First-principles data

crystal, space group, case, functional, remark, result
ZnRh₂Hf, Fm-3m, "neutral rhodium-on-hafnium antisite defect (Rh_Hf), 32-atom supercell, referenced to the pure elements", HSE06, doubtful: it includes the strain energy of another functional's geometry, formation energy 3.45 eV
V₃GaIn₂C₃Ge₃, -, atomically thin sheet, MACE-MPA-0 (machine-learned potential), -, formation energy 0.33 eV/atom
K4Cu2AsSb, Amm2, "neutral K vacancy (site 2 of 2), 32-atom cell, from the pure elements", r2SCAN, -, formation energy 1.53 eV
RuTaLiSi(110) surface, F-43m, 19.1-Å-thick slab, HSE06, -, calculated band gap 0.00 eV
A15 SnNb₃, -, -, r2SCAN, -, density of states within about 0.4 eV of the Fermi level 1.094 states/eV per atom
Ga₂ZnSiAs₄, I-42m, "indium atom occupying a gallium lattice site (In_Ga), 1 out of 10", HSE06, doubtful: it includes the strain energy of another functional's geometry, substitution energy 0.35 eV
CsTbS2, R-3m, "(11-20) surface, 4.1 Å film", HSE06, -, electron affinity 1.81 eV
LaBaNO(11-20) surface, R3m, 11.3-Å-thick slab, PBEsol, -, surface energy 0.81 J/m2
CoMn₇, Fm-3m, "nickel atom occupying a cobalt lattice site (Ni_Co), 1 out of 4", r2SCAN, "doubtful: the cells may be in different spin or electronic states, so their differences needn't come from the stated change", density of states within about 0.4 eV of the Fermi level 1.190 states/eV per atom; spin polarisation near the Fermi level 5.92 %; net spin moment of the cell 15.64 μB
MgCr2Te4, Fd-3m, -, PBEsol, -, largest spin moment on one atom 3.089 μB
Zn₅Pd₆Y(010) surface, Cmmm, 12.3-Å-thick slab, HSE06, doubtful: it includes the strain energy of another functional's geometry, surface energy 1.35 J/m2
PbTi₂Ba₃O₉, Amm2, -, MS-B86bl, -, calculated widest gap near the Fermi level 0.784 eV; calculated gap between filled and empty levels 0.784 eV
Sn₃K₂Te₅(100) surface, C2/m, 13.6-Å-thick slab, PBEsol, -, electron affinity 3.60 eV
RhIr, R-3m, "neutral iridium monovacancy (V_Ir), supercell of 32 atoms, under rhodium-rich conditions", r2SCAN, doubtful, formation energy 1.67 eV
NiCoRu, I4mm, -, HSE06, doubtful: it includes the strain energy of another functional's geometry, formation energy 0.05 eV/atom
NbMo2SSe5, -, "neutral Nb-on-Mo antisite (next to 6 Se) in a sheet, 27-atom cell", rev-vdW-DF2, -, density of states within about 0.4 eV of the Fermi level 0.403 states/eV per atom
RuMg₂H₄, Cmcm, "sodium atom occupying a magnesium lattice site (Na_Mg), 1 out of 16", LDA, doubtful: it includes the strain energy of another functional's geometry, substitution energy 1.59 eV
ZnAgTe₂(110) surface, I-42d, 8.8-Å-thick slab, r2SCAN, -, density of states within about 0.2 eV of the Fermi level 0.642 states/eV per atom
V4CrMn, P4/mmm, "(110) surface, 8.1 Å film", PBEsol, -, density of states within about 0.2 eV of the Fermi level 1.060 states/eV per atom
Zr₃C₂N(10-10) surface, P-3m1, 5.7-Å-thick slab, r2SCAN+SOC, -, surface energy 3.76 J/m2
IrCo2, P-6m2, "(11-20) surface, 5.2 Å film", HISS, not the ground state; doubtful: it includes the strain energy of another functional's geometry, surface energy 2.04 J/m2
B2 AlRu, Pm-3m, "tantalum atom occupying a ruthenium lattice site (Ta_Ru), 1 out of 16", LDA (VWN), -, density of states within about 0.4 eV of the Fermi level 0.609 states/eV per atom
SnLu₂Cl₂, P-3m1, "atomically thin sheet, layer number N = 1", r2SCAN, -, density of states within about 0.2 eV of the Fermi level 0.190 states/eV per atom
Ir5CoAl4, P4/mmm, "(110) surface, 8.4 Å film", HISS, -, density of states within about 0.2 eV of the Fermi level 0.261 states/eV per atom; spin polarisation near the Fermi level 12.75 %; largest spin moment on one atom 2.572 μB